Simulation summary

When Rh3Al4 [#166] is calculated with MS-PBEl, the enthalpy of formation is -0.97 eV/atom.